Calculated properties

Calculations on a nearest-neighbor Hf_Al–V_N pair in 2H-aluminum nitride (charge -1, spin 1/2, about C1 symmetry, nucleus: Al with 4 N at 1.87 to 1.90 Å, 3.32 Å from the atom with the most spin) with DD-PBE0 on HSE06 geometries (remark: the isotropic part lacks core polarization) yield an isotropic ²⁷Al HFCC of 9.04 MHz and a ²⁷Al dipolar hyperfine coupling b (A∥ = a_iso + 2b) of 0.67 MHz.
Calculations on a nearest-neighbor Cl_O–Y_Al pair in corundum (aluminum oxide) (charge 0, spin 1/2, about C1 symmetry, nucleus: Al with 5 O at 1.78 to 2.03 Å and 1 Cl at 2.12 Å, 4.15 Å from the atom with the most spin) with DFT-HSE06 (remark: this charge is never the stable one; the isotropic part lacks core polarization) yield an isotropic ²⁷Al HFCC of 167 MHz and a ²⁷Al dipolar hyperfine coupling b (A∥ = a_iso + 2b) of 5.05 MHz.